Computed values

When a Ga dangling bond (backed by three N) with added H near the interface of SiO2 on the polar faces of GaN (0.7 Å inside GaN from interface 1, SiO₂/GaN on the (0001) Ga face) is calculated with HSE06 hybrid DFT (remark: one site in one model; a lower structure may be missing; the passivant doesn't stay bonded at the defect; the defect moves or rebonds away from this site; its depth differs with its charge; not checked against measurements), the binding energy (positive if bound) relative to interstitial H 4.8 Å into the GaN (Fermi level at the VBM of GaN) is 0.59 eV and the binding energy (positive if bound) relative to interstitial H 4.8 Å into the GaN (Fermi level at mid-gap of GaN) is 0.59 eV.